ScMn6Si6 (space group P6/mmm)
functional: r2SCAN meta-GGA
bulk elastic modulus: 164 GPa

B2 Ir6 Sn5 (space group P-62m)
functional: r2SCAN meta-GGA
bulk elastic modulus: 193 GPa

FeC6N2H6S2Cl2 (space group C2/c)
functional: r2SCAN+rVV10
bulk elastic modulus: 19 GPa

CaTh3As4 (space group Pm-3m)
functional: r2SCAN meta-GGA
bulk elastic modulus: 93 GPa

B1 Ni1 (space group Cmcm)
functional: r2SCAN meta-GGA
bulk elastic modulus: 278 GPa

Sb3 Sc1 Te6 (space group P21/m)
functional: r2SCAN+rVV10
bulk elastic modulus: 29 GPa

Sc4SnS2 (space group Cmcm)
functional: r2SCAN meta-GGA
bulk elastic modulus: 89 GPa

B2 MnZn (space group Pm-3m)
functional: r2SCAN meta-GGA
bulk elastic modulus: 94 GPa

Cu1 Tc4 Ti5 (space group P4/mmm)
functional: r2SCAN meta-GGA
bulk elastic modulus: 191 GPa

Ba1 O2 Sr1 (space group R-3m)
functional: r2SCAN+rVV10
bulk elastic modulus: 87 GPa

Ir2Pt4Si5 (space group P21/m)
functional: r2SCAN meta-GGA
bulk elastic modulus: 205 GPa

Cu5 Fe1 O8 (space group F-43m)
functional: r2SCAN+U
bulk elastic modulus: 186 GPa